Simulation summary

At the OFR2 level, HfNi5 in F-43m shows a formation energy of -0.34 eV/atom.
According to r2SCAN meta-GGA, CaHoNi2As2 in P63/mmc has a formation energy of -1.05 eV/atom.